{"compound": "trigonal TiSnTe₄", "space_group": "P3m1", "method": "rVV10", "atomic volume [Å³/atom]": 31.2}